Calculated properties

We ran r2SCAN shifted to the HSE06 gap on InScTeO$_{6}$ in P$\bar{3}$1c, #163 and found that its ordinary-ray index of refraction at a wavelength of 589 nm is 2.03 and its n$_{c}$(589 nm) is 1.94.

When SbOF$_{3}$ in P2$_{1}$/c, #14 is calculated with r2SCAN+rVV10 shifted to the HSE06 gap, the refractive index at 589 nm at 54° to the c axis is 1.61, the b-axis refractive index at 589 nm is 1.63 and the principal refractive index at 589 nm (11° from a) is 1.69.

We ran r2SCAN+rVV10 shifted to the HSE06 gap on Cr$_{2}$PtO$_{8}$ in C2/m, #12 and found that its n$_{c}$(589 nm) is 2.64, its refractive index along the a axis at 589 nm is 2.78 and its b-axis refractive index at 589 nm is 2.89.

When ReCrPbO$_{6}$ in P312, #149 is calculated with r2SCAN+U shifted to the HSE06 gap, the ordinary-ray index of refraction at a wavelength of 589 nm is 3.20 and the n$_{c}$(589 nm) is 3.07.

We ran r2SCAN+rVV10 shifted to the HSE06 gap on BiAgO$_{2}$ in P2$_{1}$/m, #11 and found that its principal refractive index at 589 nm (axis close to the bc-plane normal) is 2.43, its refractive index at 589 nm at 8° to the c axis is 2.59 and its b-axis refractive index at 589 nm is 2.65.

We ran r2SCAN+rVV10 shifted to the HSE06 gap on Al$_{3}$H$_{7}$S in P3m1, #156 and found that its ordinary-ray index of refraction at a wavelength of 589 nm is 1.93 and its n$_{c}$(589 nm) is 1.80.

We ran r2SCAN+rVV10 shifted to the HSE06 gap on C17H14O3S2 in P-1 and found that its refractive index at 589 nm at 37° to the c axis is 1.71, its 589 nm refractive index along an indicatrix axis inclined at 49° to b is 2.07 and its principal refractive index at 589 nm (39° from a) is 2.13.

When UBa$_{3}$LiS$_{6}$ in R$\bar{3}$c, #167 is calculated with r2SCAN+rVV10 shifted to the HSE06 gap, the ordinary-ray index of refraction at a wavelength of 589 nm is 2.37 and the n$_{c}$(589 nm) is 2.36.

We ran r2SCAN+U+rVV10 shifted to the HSE06 gap on RbSrCo2Br8 in P-1 and found that its refractive index at 589 nm at 37° to the c axis is 1.62, its 589 nm refractive index along an indicatrix axis inclined at 11° to b is 1.75 and its principal refractive index at 589 nm (41° from a) is 2.13.

When Ca2RhNbO6 in P21/c is calculated with r2SCAN shifted to the HSE06 gap, the refractive index at 589 nm at 20° to the c axis is 2.43, the principal refractive index at 589 nm (54° from a) is 2.45 and the b-axis refractive index at 589 nm is 2.49.

We ran r2SCAN+U shifted to the HSE06 gap on KWO$_{8}$P$_{2}$ in P2$_{1}$/c, #14 and found that its principal refractive index at 589 nm (13° from a) is 1.70, its b-axis refractive index at 589 nm is 1.70 and its refractive index at 589 nm at 10° to the c axis is 1.81.

When BaTeO$_{3}$ in P2$_{1}$/m, #11 is calculated with r2SCAN shifted to the HSE06 gap, the refractive index at 589 nm at 8° to the c axis is 1.89, the b-axis refractive index at 589 nm is 2.02 and the principal refractive index at 589 nm (axis close to the bc-plane normal) is 2.06.

When SnSrCs$_{2}$Br$_{6}$ in P4/mmm, #123 is calculated with r2SCAN+rVV10 shifted to the HSE06 gap, the ordinary-ray index of refraction at a wavelength of 589 nm is 2.21 and the n$_{c}$(589 nm) is 1.93.

We ran r2SCAN+rVV10 shifted to the HSE06 gap on C13H10CuN2O4 in P21 and found that its refractive index along the a axis at 589 nm is 1.59, its b-axis refractive index at 589 nm is 1.77 and its refractive index at 589 nm normal to the ab plane is 1.84.

We ran r2SCAN shifted to the HSE06 gap on UCe$_{2}$Li$_{3}$Se$_{6}$ in C2/m, #12 and found that its b-axis refractive index at 589 nm is 2.40, its principal refractive index at 589 nm (3° from a) is 2.43 and its refractive index at 589 nm for light polarized nearly perpendicular to the ab plane is 2.48.

When Sc$_{3}$Na$_{4}$AsS$_{8}$ in R$\bar{3}$m, #166 is calculated with r2SCAN shifted to the HSE06 gap, the ordinary-ray index of refraction at a wavelength of 589 nm is 2.93 and the n$_{c}$(589 nm) is 2.50.